Computed values

DFT (r2SCAN) gives Al3BAs2P2 [Cm] a CBM effective mass of 0.35 mₑ. rev-vdW-DF2 predicts that N2SI2 [P21/c, monoclinic] has a CBM effective mass of 2.12 mₑ. DFT (r2SCAN) gives Ga3AlS6 [Cm, monoclinic] (remark: doubtful) a CBM effective mass of 0.53 mₑ. BEEF-vdW predicts that AlIn4P3Sb2 [I-4m2, tetragonal] (remark: doubtful: the gap is so narrow that the bands may be inverted) has a CBM effective mass of 0.03 mₑ. HISS gives GaAuSe2 [I-42m, tetragonal] a CBM effective mass of 0.45 mₑ. HLE16 predicts that Al5ScN6 [P31m, trigonal] has a CBM effective mass of 2.10 mₑ. DFT (PBEsol) gives Rb2PoBr6 [Fm-3m] a CBM effective mass of 0.37 mₑ. PBEsol+D3 gives an atomically thin sheet of InSbO3 [R-3, rhombohedral] (1L nanosheet) a CBM effective mass of 0.93 mₑ. DFT (LDA) gives GaAl3Hg2Se4 [Cm, monoclinic] (remark: doubtful) a CBM effective mass of 0.24 mₑ. hybrid DFT (HSE06) predicts that AlGaPSb [Cm, monoclinic] has a CBM effective mass of 0.23 mₑ. hybrid DFT (HSE06) gives alpha-Zn2SiO4 a CBM effective mass of 0.39 mₑ. DFT (PBEsol) gives Al4PN3 [Pm-3m, cubic] a CBM effective mass of 0.26 mₑ. DFT (PBEsol) gives ZnMg5S5Se [R3, rhombohedral] a CBM effective mass of 0.23 mₑ. BLYP predicts that ZnAg2SiS4 [Fmm2] has a CBM effective mass of 0.21 mₑ. DFT (PBEsol) predicts that Mn2SrF6 [C2/m, monoclinic] (remark: not the ground state) has a CBM effective mass of 0.57 mₑ. TASK predicts that AlRbS2 [C2/c, monoclinic] has a CBM effective mass of 0.76 mₑ. mBEEF predicts that MgBaS2 [Pmmn, orthorhombic] has a CBM effective mass of 0.52 mₑ. DFT (PBEsol) gives Si3GeO8 [P21212, orthorhombic] a CBM effective mass of 0.57 mₑ. DFT (LDA) predicts that Ni2TiHfSi2 [R3m, rhombohedral] has a CBM effective mass of 0.73 mₑ. mTASK predicts that AgCd2AlTe4 [I-42m] has a CBM effective mass of 0.17 mₑ. DFT (LDA) predicts that Li2Na2Cs4Te3Se [Fmm2, orthorhombic] has a CBM effective mass of 0.22 mₑ. DFT (PBEsol) gives Rh3Lu3LiNa2Sb3 [Imm2, orthorhombic] (remark: doubtful: the gap is so narrow that the bands may be inverted) a CBM effective mass of 0.14 mₑ. DFT (r2SCAN) predicts that Ga5PAs4 [Imm2, orthorhombic] has a CBM effective mass of 0.07 mₑ. HISS gives a sheet of PH4Br [P4/nmm] (2 layers) a CBM effective mass of 0.75 mₑ.